Simulation summary

When Ir(111) covered with a layer of Ir3Pt is calculated with VASP (RPBE), the lowest exchange energy with the second layer is 0.42 eV, the height of OH above the scaling line is 0.11 eV, the overpotential of oxygen reduction is 0.988 V and the dissolution potential is 1.16 V.